Simulation summary

orthorhombic AgInS2 / r2SCAN meta-GGA / me* (DOS) 0.14 m0 / CB effective density of states at room temperature 1.4e+18 cm⁻³ / energy difference between the first and second conduction bands 1.34 eV / effective mass of holes 1.1 m0 / hole DOS mass mdh 1.4 m0 / hole effective density of states (Nv) at room temperature 4e+19 cm⁻³
CsTlAgBr6 [C2] / r2SCAN+rVV10 / me* (DOS) 7.5 m0 / CB effective density of states at room temperature 5.1e+20 cm⁻³ / separation between the lowest conduction band and the next one of the same spin 0.94 eV / effective mass of holes 23 m0 / hole DOS mass mdh 9.7 m0 / hole effective density of states (Nv) at room temperature 7.6e+20 cm⁻³
Cs2AgGaF6 [#225] / r2SCAN meta-GGA / me* (DOS) 0.47 m0 / CB effective density of states at room temperature 8.2e+18 cm⁻³ / energy difference between the first and second conduction bands 3.67 eV / effective mass of holes 3.0 m0 / hole DOS mass mdh 13 m0 / hole effective density of states (Nv) at room temperature 1.2e+21 cm⁻³
FeSb(P2O7)2 [Pna21] / r2SCAN+U / me* (DOS) 25 m0 / CB effective density of states at room temperature 3.2e+21 cm⁻³ / separation between the lowest conduction band and the next one of the same spin 0.00 eV / effective mass of holes 46 m0 / hole DOS mass mdh 15 m0 / hole effective density of states (Nv) at room temperature 1.5e+21 cm⁻³
LiAgGa2Te4 [#82] / r2SCAN+rVV10 / me* (DOS) 0.17 m0 / CB effective density of states at room temperature 1.8e+18 cm⁻³ / energy difference between the first and second conduction bands 0.77 eV / effective mass of holes 0.58 m0 / hole DOS mass mdh 0.64 m0 / hole effective density of states (Nv) at room temperature 1.3e+19 cm⁻³
MgBeSe2 [#8] / r2SCAN meta-GGA / me* (DOS) 0.97 m0 / CB effective density of states at room temperature 2.4e+19 cm⁻³ / energy difference between the first and second conduction bands 0.79 eV / effective mass of holes 0.73 m0 / hole DOS mass mdh 1.5 m0 / hole effective density of states (Nv) at room temperature 4.7e+19 cm⁻³
Na2Pr4O2Cl9 [P21/m] / r2SCAN meta-GGA / me* (DOS) 7.1 m0 / CB effective density of states at room temperature 4.7e+20 cm⁻³ / separation between the lowest conduction band and the next one of the same spin 0.00 eV / ΔE from CBM to opposite-spin CBM 0.01 eV / effective mass of holes 7.2 m0 / hole DOS mass mdh 5.4 m0
C14H6CaCuN2O8 [P21/c] / r2SCAN+rVV10 / me* (DOS) 11 m0 / CB effective density of states at room temperature 9.3e+20 cm⁻³ / separation between the lowest conduction band and the next one of the same spin 0.00 eV / ΔE from CBM to opposite-spin CBM 0.29 eV / effective mass of holes 21 m0 / hole DOS mass mdh 11 m0
C5H9N3 [#19] / r2SCAN+rVV10 / me* (DOS) 10 m0 / CB effective density of states at room temperature 8.3e+20 cm⁻³ / energy difference between the first and second conduction bands 0.00 eV / effective mass of holes 5.0 m0 / hole DOS mass mdh 4.2 m0 / hole effective density of states (Nv) at room temperature 2.2e+20 cm⁻³
VOF2 [Cc] / r2SCAN+U / me* (DOS) 7.8 m0 / CB effective density of states at room temperature 5.5e+20 cm⁻³ / separation between the lowest conduction band and the next one of the same spin 0.00 eV / ΔE from CBM to opposite-spin CBM 0.33 eV / effective mass of holes 9.4 m0 / hole DOS mass mdh 10 m0
GdTa7O19 [P-6c2] / r2SCAN meta-GGA / me* (DOS) 5.2 m0 / CB effective density of states at room temperature 3e+20 cm⁻³ / separation between the lowest conduction band and the next one of the same spin 0.00 eV / ΔE from CBM to opposite-spin CBM 0.03 eV / effective mass of holes 9.7 m0 / hole DOS mass mdh 10 m0
Ca2SnVO6 [#14] / r2SCAN+U / me* (DOS) 5.6 m0 / CB effective density of states at room temperature 3.4e+20 cm⁻³ / separation between the lowest conduction band and the next one of the same spin 0.00 eV / ΔE from CBM to opposite-spin CBM 0.69 eV / effective mass of holes 5.8 m0 / hole DOS mass mdh 5.6 m0
Ba6La2Al4O15 [P2/c] / r2SCAN meta-GGA / me* (DOS) 0.68 m0 / CB effective density of states at room temperature 1.4e+19 cm⁻³ / energy difference between the first and second conduction bands 0.05 eV / effective mass of holes 9.0 m0 / hole DOS mass mdh 6.7 m0 / hole effective density of states (Nv) at room temperature 4.3e+20 cm⁻³
UP2O7 [#1] / r2SCAN+U / me* (DOS) 11 m0 / CB effective density of states at room temperature 9.1e+20 cm⁻³ / separation between the lowest conduction band and the next one of the same spin 0.00 eV / ΔE from CBM to opposite-spin CBM 0.06 eV / hole DOS mass mdh 13 m0 / hole effective density of states (Nv) at room temperature 1.1e+21 cm⁻³
Rb2ScNpSe4 [#10] / r2SCAN+rVV10 / me* (DOS) 1.1 m0 / CB effective density of states at room temperature 3e+19 cm⁻³ / separation between the lowest conduction band and the next one of the same spin 0.03 eV / effective mass of holes 0.77 m0 / hole DOS mass mdh 2.7 m0 / hole effective density of states (Nv) at room temperature 1.1e+20 cm⁻³
C5H6N2OS [#14] / r2SCAN+rVV10 / me* (DOS) 5.9 m0 / CB effective density of states at room temperature 3.6e+20 cm⁻³ / energy difference between the first and second conduction bands 0.00 eV / effective mass of holes 2.9 m0 / hole DOS mass mdh 3.5 m0 / hole effective density of states (Nv) at room temperature 1.6e+20 cm⁻³
CaNb2N4 [#63] / r2SCAN meta-GGA / me* (DOS) 0.68 m0 / CB effective density of states at room temperature 1.4e+19 cm⁻³ / energy difference between the first and second conduction bands 0.50 eV / effective mass of holes 0.55 m0 / hole DOS mass mdh 0.52 m0 / hole effective density of states (Nv) at room temperature 9.4e+18 cm⁻³
Rb2NbCl5F [#107] / r2SCAN+rVV10 / me* (DOS) 4.0 m0 / CB effective density of states at room temperature 2e+20 cm⁻³ / separation between the lowest conduction band and the next one of the same spin 0.03 eV / effective mass of holes 48 m0 / hole DOS mass mdh 14 m0 / hole effective density of states (Nv) at room temperature 1.3e+21 cm⁻³
ScSbO4 [#65] / r2SCAN meta-GGA / me* (DOS) 0.38 m0 / CB effective density of states at room temperature 6e+18 cm⁻³ / energy difference between the first and second conduction bands 2.87 eV / effective mass of holes 1.8 m0 / hole DOS mass mdh 1.8 m0 / hole effective density of states (Nv) at room temperature 5.8e+19 cm⁻³
CeRuS3 [#62] / r2SCAN meta-GGA / me* (DOS) 32 m0 / CB effective density of states at room temperature 4.6e+21 cm⁻³ / energy difference between the first and second conduction bands 0.00 eV / effective mass of holes 1.8 m0 / hole DOS mass mdh 3.2 m0 / hole effective density of states (Nv) at room temperature 1.4e+20 cm⁻³
CaGe3Br8 [#166] / r2SCAN+rVV10 / me* (DOS) 0.63 m0 / CB effective density of states at room temperature 1.2e+19 cm⁻³ / energy difference between the first and second conduction bands 0.76 eV / effective mass of holes 1.2 m0 / hole DOS mass mdh 3.2 m0 / hole effective density of states (Nv) at room temperature 1.4e+20 cm⁻³
Cs2ZnTeS [#11] / r2SCAN+rVV10 / me* (DOS) 0.33 m0 / CB effective density of states at room temperature 4.9e+18 cm⁻³ / energy difference between the first and second conduction bands 0.22 eV / effective mass of holes 0.92 m0 / hole DOS mass mdh 2.5 m0 / hole effective density of states (Nv) at room temperature 1e+20 cm⁻³
Rb2WI6 [#87] / r2SCAN+U+rVV10 / me* (DOS) 3.7 m0 / CB effective density of states at room temperature 1.8e+20 cm⁻³ / separation between the lowest conduction band and the next one of the same spin 1.28 eV / effective mass of holes 1.1 m0 / hole DOS mass mdh 4.4 m0 / hole effective density of states (Nv) at room temperature 2.3e+20 cm⁻³
Rb4SiTe4 [#137] / r2SCAN+rVV10 / me* (DOS) 1.5 m0 / CB effective density of states at room temperature 4.6e+19 cm⁻³ / energy difference between the first and second conduction bands 0.00 eV / effective mass of holes 5.4 m0 / hole DOS mass mdh 11 m0 / hole effective density of states (Nv) at room temperature 9.2e+20 cm⁻³